dissociative electron attachment to gas-phase SiClBr<sub>2</sub>I yielding Br⁻ and SiClBrI was studied in B2GP-PLYP-D3(BJ)//ωB97X-D3(BJ) (remark: not checked against measurements), where its thermochemical threshold energy at 0 K equals 0.46 eV.
Within CCSD(T)//ωB97X-D3(BJ), the gas-phase dissociative electron attachment e⁻ + AlCl(PH3) → Al(PH3) + Cl⁻ (remark: not checked against measurements) is found to have a thermochemical threshold energy at 0 K of 1.45 eV.
the gas-phase DEA channel GeCl<sub>2</sub>(NH<sub>3</sub>) + e⁻ → GeCl(NH<sub>3</sub>)⁻ (as loosely bound fragments) + Cl was studied in B2GP-PLYP-D3(BJ)//ωB97X-D3(BJ) (remark: not checked against measurements), where its thermochemical threshold energy at 0 K equals 3.42 eV.
Within PBE0-D3(BJ)//ωB97X-D3(BJ), the gas-phase DEA reaction CrOF + e⁻ → CrO⁻ + F (remark: not checked against measurements; a ground state's spin is unsure) is found to have a thermochemical threshold energy at 0 K of 4.27 eV.
fragmentation of a free SF molecule into atomic sulfur and the F⁻ anion upon electron capture was studied in r2SCAN-D4//ωB97X-D3(BJ) (remark: not checked against measurements), where its thermochemical threshold energy at 0 K equals 0.43 eV.
Within B2GP-PLYP-D3(BJ)//ωB97X-D3(BJ), the gas-phase dissociative ionization e⁻ + Si(NMe2)3(OH) → Si(NMe2)2(OH)⁺ + NMe2 + 2 e⁻ (remark: not checked against measurements) is found to have a thermochemical threshold energy at 0 K of 9.58 eV.
the gas-phase dissociative ionization e⁻ + SiEt(OMe) → Si(OMe) + C2H5⁺ + 2 e⁻ was studied in r2SCAN-D4//ωB97X-D3(BJ) (remark: not checked against measurements), where its thermochemical threshold energy at 0 K equals 10.98 eV.
dissociative electron attachment to gas-phase SiF<sub>3</sub>(OSiH<sub>3</sub>) yielding F⁻ and SiF<sub>2</sub>(OSiH<sub>3</sub>) was studied in B2GP-PLYP-D3(BJ)//ωB97X-D3(BJ) (remark: not checked against measurements), where its thermochemical threshold energy at 0 K equals 3.63 eV.
ion-pair production in the gas phase (e + RhI(CO)<sub>3</sub> → Rh(CO)<sub>3</sub>⁺ + I⁻ + e) was studied in B2GP-PLYP-D3(BJ)//ωB97X-D3(BJ) (remark: not checked against measurements), where its thermochemical threshold energy at 0 K equals 7.45 eV.
the gas-phase dissociative ionization e⁻ + BH(NMe2)2 → BH(NMe2) + NMe2⁺ + 2 e⁻ was studied in ωB97M-V//ωB97X-D3(BJ) (remark: not checked against measurements; a ground state's spin is unsure; the ion is taken intact, though it has a lower isomer), where its thermochemical threshold energy at 0 K equals 13.68 eV.
Within B2GP-PLYP-D3(BJ)//ωB97X-D3(BJ), the gas-phase dissociative ionization e⁻ + CuCl(py) → CuCl + pyridine⁺ + 2 e⁻ (py: pyridine) (remark: not checked against measurements) is found to have a thermochemical threshold energy at 0 K of 11.19 eV.
the gas-phase ion-pair formation e⁻ + WBr5 → WBr4⁺ + Br⁻ + e⁻ was studied in B2GP-PLYP-D3(BJ)//ωB97X-D3(BJ) (remark: not checked against measurements), where its thermochemical threshold energy at 0 K equals 6.63 eV.
Within r2SCAN-D4//ωB97X-D3(BJ), the gas-phase EI fragmentation TaCl<sub>3</sub>Br<sub>2</sub> + e⁻ → [TaCl<sub>2</sub>Br<sub>2</sub>]⁺ + Cl + 2e⁻ (remark: not checked against measurements) is found to have a thermochemical threshold energy at 0 K of 10.61 eV.
Within r2SCAN-D4//ωB97X-D3(BJ), the gas-phase dissociative ionization e⁻ + W(CO)4(NCMe) → W(CO)3(NCMe)⁺ + CO + 2 e⁻ (NCMe: acetonitrile) (remark: not checked against measurements) is found to have a thermochemical threshold energy at 0 K of 9.14 eV.
Within PBE0-D3(BJ)//ωB97X-D3(BJ), the gas-phase dissociative ionization e⁻ + GeH2Ph → GeH2⁺ (as loosely held pieces) + Ph + 2 e⁻ (remark: not checked against measurements) is found to have a thermochemical threshold energy at 0 K of 11.50 eV.
the gas-phase dissociative electron attachment e⁻ + Al(nPr)Cl → Al(nPr) + Cl⁻ was studied in CCSD(T)//ωB97X-D3(BJ) (remark: not checked against measurements), where its thermochemical threshold energy at 0 K equals 0.11 eV.